First-principles data

amorphous In-Ga-O with In:Ga = 1:1, Ga atom (bonded to 4 O at 1.83 to 1.88 Å) (the higher in coupling of 2 such), no defects, quench #4; r²SCAN with semicore states (remark: such values missed their lab check; a learned potential made the glass); ⁷¹Ga QCC (C_Q) 19.6 MHz
clean monoclinic HfO2(-111) slab, surface Hf atom (bonded to 6 O, and to N of the adsorbate; 1.1 Å below the adsorbate-free surface's top heavy atom) beside intact adsorbed SiMe3(NHSiMe3), coverage = 0.76/nm2; PBEsol ΔSCF on r²SCAN+rVV10 geometries (remark: its lab check passed, but had no case like this; its calibration, in a metal, may not carry over; at best metastable, as a reacted form is lower; less sure for a transition metal in a compound); Hf 4f7/2 core ionization energy (relative to the vacuum level of the surface with no adsorbate, calibrated using one experimental peak) 21.38 eV
cubic trimolybdenum silicide (space group No. 223), off-center F_Si; LAK + defect scattering theory (remark: not checked against measurements); Δρ0/c in the dilute limit 14.6 μΩ cm per at.%
HfZrO4 (space group Pc), interstitial N, polar orthorhombic phase, Hf and Zr in alternate (001) planes, charge 0, spin 1/2, about C1 symmetry, nucleus: O with 2 Hf at 2.06 to 2.16 Å and 1 Zr at 2.11 Å, 2.59 Å from the atom with the most spin; HSE06; oxygen-17 hyperfine interaction tensor eigenvalue closest to zero -10.3 MHz; intermediate-magnitude principal value of the ¹⁷O hyperfine tensor -10.4 MHz; oxygen-17 hyperfine interaction tensor eigenvalue farthest from zero -24.9 MHz; core-polarisation term of the isotropic ¹⁷O HFCC 3.70 MHz
Mo(110), with half a layer of O in threefold hollows (2×1), surface Mo atom (bonded to 2 O and 10 Mo, and to Si of the adsorbate; 1.1 Å below the adsorbate-free surface's top heavy atom) beside intact adsorbed Si2H6, coverage 0.89 per nm²; PBEsol ΔSCF on r²SCAN+rVV10 geometries (remark: its lab check passed, but had no case like this; partly dissociated, with a bond stretched by over 18%); Mo 3d5/2 binding energy (referenced to the Fermi level, calibrated to one measured line) 228.19 eV; binding energy offset of the molybdenum 3d5/2 photoemission peak from the substrate's own peak 0.29 eV
oxygen vacancy (V_O) close to the interface between amorphous HfO2 and amorphous InGa3Zn2O8, 5.8 Å into the amorphous HfO2 from interface 1, total charge +2, reaction: H in the O vacancy + H on a nearby anion → the vacancy + H2; r2SCAN (remark: one path at one site in one model; only H's modes are counted; not checked against measurements); zero-point energy contribution to the forward reaction barrier for hydrogen (¹H) -0.126 eV; forward-barrier shift from zero-point motion with deuterium -0.089 eV; change in reverse barrier height due to zero-point energy, H case -0.073 eV; zero-point energy correction to the reverse barrier for deuterium -0.052 eV; ZPE correction to ΔE_rxn with ordinary hydrogen (protium) -0.052 eV; difference in zero-point energy between products and reactants, with deuterium -0.037 eV
elemental silicon, F_i-Pt_Si pair, 0 charge state, S = 1/2, symmetry close to Cs; HSE06 (remark: sensitive to the k-mesh); net unpaired spin on all fluorine atoms combined 0.00 electrons; net unpaired spin on all platinum atoms combined 0.20 electrons; net unpaired spin on all silicon atoms combined 0.79 electrons
gas-phase reaction TaCl4(acac) → TaCl4 + acac, acac: acetylacetonato; ωB97M-V//PBE0-D3(BJ) in PySCF (remark: not checked against measurements); BDE at 298 K 404.8 kJ mol⁻¹
Hf(OMe)4 adsorbed on TiN(111), with a full layer of O in the places of the next N, and H on one O in three, coverage 1.08 per nm², intact; vdW-DF2 (remark: an idealized termination); shortest bond from adsorbate Hf to surface O 2.28 Å
antiparallel bilayer PtS2 with AbC AcB stacking, stacking notation starts at the bottom, capitals mark anions; optB86b-vdW (remark: not checked against measurements); valence band maximum with respect to the top-surface vacuum level -5.934 eV; vacuum-aligned CBM (top-side vacuum reference) -4.870 eV
Ga2O3 in the amorphous phase, O atom (bonded to 3 Ga at 1.81 to 1.90 Å) (the lower in coupling of 2 such), no defects, quench #1; HSE06 on r²SCAN geometries (remark: such values missed their lab check; a learned potential made the glass); ¹⁷O quadrupolar coupling constant C_Q 5.51 MHz
pseudomorphic Co on clean TiN(100); r²SCAN+rVV10 (remark: this method missed its lab check on wetting); adsorption energy per atom of the first monolayer, free-atom reference (positive = exothermic) 3.53 eV